{"formula": "MgC₂", "sg": "P4₂/mnm", "case": "+1.5% equibiaxial strain in (110)", "xc": "vdW-DF-C09", "computed electronic band gap [eV]": 2.59}